Compound; Space group; Theory; Remark; ΔH_mix from the Fm-3m end members Pt and Cu [meV per atom]
tetragonal Cu-Pt compound CuPt; #123; rSCAN; doubtful: it includes the strain energy of another functional's geometry; -154.3